{"formula": "C₇H₆N₆O₂", "sg": "P1̄, #2", "xc": "r2SCAN+rVV10 shifted to the HSE06 gap", "direct-transition absorption onset at α = 1 × 10⁴ cm⁻¹ [eV]": 3.08, "computed onset–gap separation (E_onset − E_gap) [eV]": 0.05, "direct-transition absorption onset at α = 10 × 10⁴ cm⁻¹ [eV]": 3.13, "α_dir(589 nm) [per μm]": 0.00, "limiting efficiency of a 0.5-micrometre-thick solar cell based on the direct absorption spectrum [%]": 2.8}
{"formula": "C₈H₁₅AlN₄O₈P₂", "sg": "P1̄, #2", "xc": "r2SCAN+rVV10 shifted to the HSE06 gap", "direct-transition absorption onset at α = 1 × 10⁴ cm⁻¹ [eV]": 5.85, "computed onset–gap separation (E_onset − E_gap) [eV]": 0.08, "direct-transition absorption onset at α = 10 × 10⁴ cm⁻¹ [eV]": 5.99, "α_dir(589 nm) [per μm]": 0.00, "limiting efficiency of a 0.5-micrometre-thick solar cell based on the direct absorption spectrum [%]": 0.0}
{"formula": "VMg₅O₆", "sg": "C2/m, #12", "xc": "r2SCAN+U shifted to the HSE06 gap", "direct-transition absorption onset at α = 1 × 10⁴ cm⁻¹ [eV]": 4.83, "computed onset–gap separation (E_onset − E_gap) [eV]": 1.58, "direct-transition absorption onset at α = 10 × 10⁴ cm⁻¹ [eV]": 6.78, "α_dir(589 nm) [per μm]": 0.00, "limiting efficiency of a 0.5-micrometre-thick solar cell based on the direct absorption spectrum [%]": 0.1}
{"formula": "TmTb₂Cs₃S₆", "sg": "C2/m, #12", "xc": "r2SCAN+rVV10 shifted to the HSE06 gap", "remark": "4f levels left out", "direct-transition absorption onset at α = 1 × 10⁴ cm⁻¹ [eV]": 3.59, "computed onset–gap separation (E_onset − E_gap) [eV]": 0.60, "direct-transition absorption onset at α = 10 × 10⁴ cm⁻¹ [eV]": 3.74, "α_dir(589 nm) [per μm]": 0.00, "limiting efficiency of a 0.5-micrometre-thick solar cell based on the direct absorption spectrum [%]": 0.8}
{"formula": "Rb3Ca2Cl7", "sg": "I4/mmm", "xc": "r2SCAN+rVV10 shifted to the HSE06 gap", "direct-transition absorption onset at α = 1 × 10⁴ cm⁻¹ [eV]": 6.53, "computed onset–gap separation (E_onset − E_gap) [eV]": 0.21, "direct-transition absorption onset at α = 10 × 10⁴ cm⁻¹ [eV]": 7.31, "α_dir(589 nm) [per μm]": 0.00, "limiting efficiency of a 0.5-micrometre-thick solar cell based on the direct absorption spectrum [%]": 0.0}
{"formula": "RbScGa2Cl6", "sg": "R3", "xc": "r2SCAN+rVV10 shifted to the HSE06 gap", "direct-transition absorption onset at α = 1 × 10⁴ cm⁻¹ [eV]": 3.98, "computed onset–gap separation (E_onset − E_gap) [eV]": 0.03, "direct-transition absorption onset at α = 10 × 10⁴ cm⁻¹ [eV]": 4.17, "α_dir(589 nm) [per μm]": 0.00, "limiting efficiency of a 0.5-micrometre-thick solar cell based on the direct absorption spectrum [%]": 0.0}
{"formula": "SrC₂", "sg": "Immm, #71", "xc": "r2SCAN shifted to the HSE06 gap", "direct-transition absorption onset at α = 1 × 10⁴ cm⁻¹ [eV]": 4.28, "computed onset–gap separation (E_onset − E_gap) [eV]": 0.36, "direct-transition absorption onset at α = 10 × 10⁴ cm⁻¹ [eV]": 4.73, "α_dir(589 nm) [per μm]": 0.00, "limiting efficiency of a 0.5-micrometre-thick solar cell based on the direct absorption spectrum [%]": 0.0}
{"formula": "Ac(OH)2Cl", "sg": "P21/m", "xc": "r2SCAN shifted to the HSE06 gap", "direct-transition absorption onset at α = 1 × 10⁴ cm⁻¹ [eV]": 6.47, "computed onset–gap separation (E_onset − E_gap) [eV]": 0.08, "direct-transition absorption onset at α = 10 × 10⁴ cm⁻¹ [eV]": 7.57, "α_dir(589 nm) [per μm]": 0.00, "limiting efficiency of a 0.5-micrometre-thick solar cell based on the direct absorption spectrum [%]": 0.0}